| Formula | Symmetry | Case | Theory | Remark | Result |
|---|---|---|---|---|---|
| silicon (Si) | Fd-3m, #227 | Na interstitial at the Lomer dislocation, Burgers vector 1/2⟨110⟩, line along ⟨110⟩, glide plane (001), core structure: 5/7 ring, one defect per 15.4 Å of line | HSE06 on r²SCAN geometries | not checked against measurements; the crystal between the cell's cores is strongly sheared | ground-state charge of the core-segregated defect with E_F at the middle of the band gap 1 e; thermodynamically stable defect charge state in bulk, midgap Fermi level 1 e |
| Ag interstitial in a-Al2O3 | - | Fermi level at mid-gap | r²SCAN+rVV10 on r²SCAN geometries | not checked against measurements; a learned potential made the glass | equilibrium charge state 1 e |
| zinc selenide (ZnSe) | F-43m, #216 | Cu interstitial at the Zn-core 30° Shockley partial dislocation, Burgers vector 1/6⟨112⟩, line along ⟨110⟩, glide plane (111), core structure: glide set, unreconstructed, one defect per 16.0 Å of line | HSE06 on r²SCAN geometries | not checked against measurements | ground-state charge of the core-segregated defect with E_F at the middle of the band gap 1 e; thermodynamically stable defect charge state in bulk, midgap Fermi level 1 e |
| Ca interstitial in a-Zr2Al2O7 | - | Fermi level at mid-gap | PBEsol on r²SCAN geometries | not checked against measurements; a learned potential made the glass | equilibrium charge state 2 e |
| Ir interstitial in a-CaMgSi2O6 | - | Fermi level at mid-gap | r²SCAN+rVV10 on r²SCAN geometries | not checked against measurements; a learned potential made the glass | equilibrium charge state 1 e |
| aluminum arsenide (AlAs) | F-43m, #216 | O_As substitutional defect at a 30° Shockley partial with Al core, Burgers vector 1/6⟨112⟩, line along ⟨110⟩, glide plane (111), core structure: glide set, with its core atoms paired along the line, one defect per 16.1 Å of line | HSE06 on r²SCAN geometries | not checked against measurements | ground-state charge of the core-segregated defect with E_F at the middle of the band gap 1 e; thermodynamically stable defect charge state in bulk, midgap Fermi level 1 e; ε(+1/0) − E_VBM in the bulk 1.41 eV; ε(0/-1) − E_VBM in the bulk 1.45 eV |
| Ni interstitial in a-SrTiO3 | - | Fermi level at mid-gap | r²SCAN+rVV10 on r²SCAN geometries | not checked against measurements; a learned potential made the glass | equilibrium charge state 2 e |
| Ir interstitial in a-Hf2Si2O5N2 | - | Fermi level at mid-gap | DD-PBE0 on r²SCAN geometries | not checked against measurements; a learned potential made the glass; no lower charge was tried | equilibrium charge state 1 e |
| silicon carbide (SiC) | F-43m, #216 | Ga substituting for Si at an undissociated screw dislocation, Burgers vector 1/2⟨110⟩, line along ⟨110⟩, core structure: glide set, reconstructed with a double period, one defect per 12.3 Å of line | HSE06 on r²SCAN geometries | not checked against measurements | ground-state charge of the core-segregated defect with E_F at the middle of the band gap -1 e; thermodynamically stable defect charge state in bulk, midgap Fermi level -1 e; +1/-1 charge-state transition energy at the dislocation core, referenced to the bulk valence band edge 1.09 eV; ε(0/-1) − E_VBM in the bulk 0.25 eV |
| gallium arsenide (GaAs) | F-43m, #216 | As-site S at the Ga core of the vacancy-type Frank partial dislocation, Burgers vector 1/3⟨111⟩, line along ⟨110⟩, fault plane (111), lowest core structure found, one defect per 16.0 Å of line | HSE06 on r²SCAN geometries | not checked against measurements | ground-state charge of the core-segregated defect with E_F at the middle of the band gap 1 e; thermodynamically stable defect charge state in bulk, midgap Fermi level 1 e |
| an extra Ni atom in amorphous SiO2 of ordinary density, built by bond switching | - | Fermi level at mid-gap | PBEsol on r²SCAN geometries | not checked against measurements; the glass is a bond-switching model | equilibrium charge state 0.00 e |
| Rh interstitial in a-In2O3 | - | Fermi level at mid-gap | r2SCAN meta-GGA | not checked against measurements; a learned potential made the glass; charge or spin leaves the guest in some cells | equilibrium charge state 3 e |